According to harmonic transition-state theory on r2SCAN+rVV10//rev-vdW-DF2, the reaction HCOOH* → COOH* + H* on Ru(0001) precovered with 9.8 CO per nm² (1.02 nm² cell) (remark: the same calculation in rev-vdW-DF2 missed its lab check on clean surfaces' barriers) has a log10 of the forward rate coefficient in s⁻¹ at 200 °C of 2.6, a log10 of the forward rate coefficient in s⁻¹ at 300 °C of 4.2, a log10 of the forward rate coefficient in s⁻¹ at 400 °C of 5.4 and a log10 kb (s⁻¹ per site, unit coverages) at 300 °C of 3.2.
According to harmonic transition-state theory on optB88-vdW//rev-vdW-DF2, MoHOCl3(a) → MoOCl3(a) + H(a) on the Mo(110) facet (remark: the same calculation in rev-vdW-DF2 missed its lab check on barriers; only an estimate, as no saddle converged) has a log10 of the forward rate coefficient in s⁻¹ at 200 °C of 9.4, a log10 of the forward rate coefficient in s⁻¹ at 300 °C of 10.1, a log10 of the forward rate coefficient in s⁻¹ at 400 °C of 10.6 and a log10 kb (s⁻¹ per site, unit coverages) at 300 °C of 5.6.
At the harmonic transition-state theory on rev-vdW-DF2 level, the reaction AlH3(N(CH3)3)* → AlH3* + N(CH3)3* on Ir(111) (remark: this method missed its lab check on barriers; it probably has a faster way to split; only an estimate, as no saddle converged) shows a log10 of the forward rate coefficient in s⁻¹ at 200 °C of -3.8, a log10 of the forward rate coefficient in s⁻¹ at 300 °C of -0.7, a log10 of the forward rate coefficient in s⁻¹ at 400 °C of 1.5 and a log10 of the reaction probability per gas-surface collision at 300 °C of 0.0.
According to harmonic transition-state theory on r2SCAN+rVV10//rev-vdW-DF2, scission of surface-bound CCHCHCHCCHCHC into surface-bound CHCHCHC and CCHCHC on Rh(111) predosed with N to 4.0 atoms/nm² (surface cell area 1.01 nm²) (remark: the same calculation in rev-vdW-DF2 missed its lab check on clean surfaces' barriers; the layer rearranges into a higher form than its reference, and a lower one may exist; the slab's lower magnetic state isn't used) has a log10 of the forward rate coefficient in s⁻¹ at 200 °C of -1.8, a log10 of the forward rate coefficient in s⁻¹ at 300 °C of 0.9, a log10 of the forward rate coefficient in s⁻¹ at 400 °C of 2.8 and a log10 kb (s⁻¹ per site, unit coverages) at 300 °C of 4.1.
According to harmonic transition-state theory on RPBE//rev-vdW-DF2, the reaction WCl5* + AlH3* → AlH3Cl* + WCl4* on W(110) (remark: the barrier may be far too high, as the path may not begin at the reactant's lowest pose; only an estimate, as no saddle converged) has a 200 °C forward rate constant per site at unit coverages, log10(k/s⁻¹) of -4.0, a 300 °C forward rate constant per site at unit coverages, log10(k/s⁻¹) of -1.1, a 400 °C forward rate constant per site at unit coverages, log10(k/s⁻¹) of 1.0 and a log10 kb (s⁻¹ per site, unit coverages) at 300 °C of -9.5.
According to harmonic transition-state theory on optB88-vdW//rev-vdW-DF2, the reaction Al(CH3CH(CH2)CH3)(N(CH3)2)* → Al(N(CH3)2)* + CH3CH(CH2)CH3* on Al-terminated γ-TiAl(110) (remark: the same calculation in rev-vdW-DF2 missed its lab check on barriers) has a log10 of the forward rate coefficient in s⁻¹ at 200 °C of 3.9, a log10 of the forward rate coefficient in s⁻¹ at 300 °C of 5.4, a log10 of the forward rate coefficient in s⁻¹ at 400 °C of 6.5 and a log10 kb (s⁻¹ per site, unit coverages) at 300 °C of 12.7.